Computed values

When juangodoyite Na2Cu(CO3)2 [P21/c] is calculated with DFT (r2SCAN), the square root of the per-axis mean-square displacement (MSD) of Na at 298 K is 0.132 angstrom, the square root of the per-axis mean-square displacement (MSD) of Cu at 298 K is 0.098 angstrom, the square root of the per-axis mean-square displacement (MSD) of C at 298 K is 0.101 angstrom and the square root of the per-axis mean-square displacement (MSD) of O at 298 K is 0.120 angstrom. We ran r²SCAN+rVV10 on UO2(O2)·4H2O [C2/c] and found that its square root of the per-axis mean-square displacement (MSD) of U at 298 K is 0.109 angstrom, its square root of the per-axis mean-square displacement (MSD) of O at 298 K is 0.147 angstrom and its square root of the per-axis mean-square displacement (MSD) of H at 298 K is 0.190 angstrom.